| crystal | system | theory | remark | O 1s core-level shift (CLS) from the mean O binding energy in the pristine film [eV] |
|---|---|---|---|---|
| amorphous InGaZnO4 (cooled at 3 K/ps) | O atom (neighbours Ga at 1.89 Å (which has 4 O), In at 2.09 Å (6 O), Zn at 2.18 Å (3 O), In at 2.18 Å (6 O); 2.99 Å from the defect) at interstitial H (charge -1; as H on metal; nearest metals Zn at 1.5 Å, Ga at 2.5 Å, Ga at 2.7 Å, In at 2.9 Å and Ga at 3.0 Å) | HSE06 ΔSCF on r2SCAN geometries | not checked against measurements; a learned potential made the glass; usually not the lowest form at this charge; includes a lasting rearrangement of the glass; without the cell's charged background, about 0.2 eV higher per unit of positive charge | 0.47 |